Computed values

rev-vdW-DF2 run on NiAsSe3 (C2/m) finished: formation enthalpy = -0.12 eV per atom